MgZnPb4Sn2Se4S4 [Pm, No. 6] by PBEsol (remark: doubtful: the cell and its end members may not have kept one structure) → energy of mixing from MgPb2SnSe2S2 and ZnPb2SnSe2S2 in the P21/m structure 6.688 meV/atom